ZnBa2O2I2 [C2/m, no. 12], in the unit cell of Sr2ZnO2I2 / r²SCAN (remark: doubtful: two programs disagree under PBEsol) / average of the 3 shortest interatomic distances from the Ba site: 2.561 Å